Computed values

Crystal & Symmetry & System & Theory & Result & lab value \\
\hline
cubic KBrCl2 & Pa-3, No. 205 & - & r2SCAN+rVV10 & calculated density 2.70 g/cc; decomposition energy (negative if stable) -45 meV/atom; crystal binding energy relative to isolated atoms 2.51 eV atom⁻¹ & - \\
trigonal AgMgScCl6 & P312, No. 149 & - & r2SCAN+rVV10 & calculated density 3.05 g/cc; decomposition energy (negative if stable) 17 meV/atom; crystal binding energy relative to isolated atoms 3.87 eV atom⁻¹ & - \\
cubic perovskite lithium barium fluoride & - & - & r²SCAN & calculated density 5.29 g/cc; decomposition energy (negative if stable) -18 meV/atom; crystal binding energy relative to isolated atoms 5.05 eV atom⁻¹ & density 5.2 g/cm³ \\
Zn2NBr & I-42d & - & r²SCAN & calculated density 5.28 g/cc; decomposition energy (negative if stable) 18 meV/atom; crystal binding energy relative to isolated atoms 2.76 eV atom⁻¹ & - \\
tetragonal Dy2Rh2CuBi2 & P-4m2, No. 115 & - & GGA-PBEsol & calculated density 11.60 g/cc; DOS(EF) 0.62 per eV per atom & - \\
orthorhombic cesium tantalate & Pmma, No. 51 & - & r²SCAN & calculated density 6.16 g/cc; crystal binding energy relative to isolated atoms 6.19 eV atom⁻¹ & - \\
iodosodalite (Na4Al3Si3O12I) & - & - & r²SCAN & calculated density 2.62 g/cc; decomposition energy (negative if stable) -28 meV/atom; crystal binding energy relative to isolated atoms 5.68 eV atom⁻¹ & - \\
monoclinic AgIBr & Cm, No. 8 & - & LDA & calculated density 6.18 g/cc; DOS(EF) 0.51 per eV per atom & - \\
tetragonal YbCu2P2 & I4/mmm, No. 139 & - & r²SCAN & calculated density 7.92 g/cc; decomposition energy (negative if stable) 34 meV/atom; crystal binding energy relative to isolated atoms 4.01 eV atom⁻¹; DOS(EF) 0.55 per eV per atom & - \\
hexagonal ZrBeSi & P-6m2, No. 187 & - & r²SCAN & calculated density 4.88 g/cc; DOS(EF) 0.10 per eV per atom & ZrBeSi (filled NiAs type, P63/mmc): density 4.95 g/cm³ (X-ray diffraction) \\
tetragonal NaW4O8 & I4/m, No. 87 & - & r²SCAN & calculated density 10.12 g/cc; decomposition energy (negative if stable) 135 meV/atom; crystal binding energy relative to isolated atoms 6.25 eV atom⁻¹; DOS(EF) 0.20 per eV per atom & - \\
cubic Rh2BeGe & Fm-3m, No. 225 & - & r²SCAN & calculated density 9.77 g/cc; crystal binding energy relative to isolated atoms 5.23 eV atom⁻¹; DOS(EF) 0.279 per eV per atom & - \\
hexagonal Zr3O & P6_322, No. 182 & - & r²SCAN & calculated density 6.70 g/cc; decomposition energy (negative if stable) 7 meV/atom; crystal binding energy relative to isolated atoms 6.49 eV atom⁻¹; DOS(EF) 0.69 per eV per atom & - \\
InTaO3 & Fd-3m & - & r²SCAN & calculated density 7.71 g/cc; crystal binding energy relative to isolated atoms 6.21 eV atom⁻¹; DOS(EF) 0.054 per eV per atom & - \\
cubic LiYRh4H & F-43m, No. 216 & - & GGA-PBEsol & calculated density 8.10 g/cc; DOS(EF) 0.76 per eV per atom & - \\
orthorhombic Y3Cu4Ge4 & Immm, No. 71 & - & GGA-PBEsol & calculated density 7.19 g/cc; DOS(EF) 0.20 per eV per atom & - \\
monoclinic KBa2LuSi2O8 & C2/c, No. 15 & - & r²SCAN & calculated density 5.27 g/cc; decomposition energy (negative if stable) 3 meV/atom; crystal binding energy relative to isolated atoms 6.18 eV atom⁻¹ & - \\
NaMo3Te9 & Cm & - & r2SCAN+rVV10 & calculated density 6.28 g/cc; decomposition energy (negative if stable) 89 meV/atom; crystal binding energy relative to isolated atoms 3.47 eV atom⁻¹; DOS(EF) 0.29 per eV per atom & - \\
orthorhombic RbSb & P2_12_12_1, No. 19 & - & r2SCAN+rVV10 & calculated density 4.11 g/cc; decomposition energy (negative if stable) -41 meV/atom; crystal binding energy relative to isolated atoms 2.38 eV atom⁻¹ & density 4.08 g/cm³ (X-ray) \\
hexagonal Li2Sb & P-62c, No. 190 & - & r²SCAN & calculated density 3.79 g/cc; decomposition energy (negative if stable) -5 meV/atom; crystal binding energy relative to isolated atoms 2.57 eV atom⁻¹; DOS(EF) 0.16 per eV per atom & density 3.79 g/cm³ (Mg2Ga type, directly measured density) \\
rhombohedral ThPaN2 & R-3m, No. 166 & - & r²SCAN & calculated density 12.66 g/cc; decomposition energy (negative if stable) -4 meV/atom; crystal binding energy relative to isolated atoms 7.24 eV atom⁻¹; DOS(EF) 0.53 per eV per atom & - \\
tetragonal Ba3Cu2S2F4 & I4/mmm, No. 139 & - & optB86b-vdW & calculated density 5.40 g/cc; decomposition energy (negative if stable) 11 meV/atom & - \\
hexagonal LuYB4 & P6/mmm, No. 191 & - & r²SCAN & calculated density 7.32 g/cc; decomposition energy (negative if stable) 2 meV/atom; crystal binding energy relative to isolated atoms 6.23 eV atom⁻¹; DOS(EF) 0.27 per eV per atom & - \\
orthorhombic Pb2GaNbO6 & Amm2, No. 38 & non-spin-polarized & r²SCAN & calculated density 8.68 g/cc; crystal binding energy relative to isolated atoms 5.25 eV atom⁻¹ & - \\
monoclinic Rb2(N3)Cl & C2/m, No. 12 & - & r2SCAN+rVV10 & calculated density 2.66 g/cc; crystal binding energy relative to isolated atoms 3.78 eV atom⁻¹ & - \\
orthorhombic Ac2PdPt & Amm2, No. 38 & - & r²SCAN & calculated density 11.19 g/cc; crystal binding energy relative to isolated atoms 5.25 eV atom⁻¹; DOS(EF) 0.632 per eV per atom & - \\
rhombohedral sodium hydrosulfide & R3m, No. 160 & - & r²SCAN & calculated density 1.82 g/cc & NaHS (R-3m): density 1.79 g/cm³ (given as specific gravity) \\
trigonal SrMn2Bi2 & P-3m1, No. 164 & - & r²SCAN & calculated density 6.79 g/cc; decomposition energy (negative if stable) 12 meV/atom; crystal binding energy relative to isolated atoms 3.03 eV atom⁻¹ & - \\
trigonal LiCeNi2P2 & P-3m1, No. 164 & - & r²SCAN & calculated density 6.33 g/cc; decomposition energy (negative if stable) 2 meV/atom; crystal binding energy relative to isolated atoms 4.62 eV atom⁻¹; DOS(EF) 0.73 per eV per atom & - \\
KBiCo2O6 & P312 & - & r2SCAN+rVV10 & calculated density 5.23 g/cc; decomposition energy (negative if stable) 60 meV/atom; crystal binding energy relative to isolated atoms 4.41 eV atom⁻¹ & - \\
monoclinic iridium monophosphide & P2_1/c, No. 14 & non-spin-polarized & r²SCAN & calculated density 12.72 g/cc; crystal binding energy relative to isolated atoms 5.72 eV atom⁻¹; DOS(EF) 0.33 per eV per atom & - \\
hexagonal Y2Zn3P4 & P6_3/mmc, No. 194 & - & r²SCAN & calculated density 4.58 g/cc & - \\